Calculations on a (010)-oriented film of CrPt5 (thickness ≈ 12 Å, Au substituted for the outermost Pt) with PBEsol+DMFT yield a computed E_g of 0.00 eV.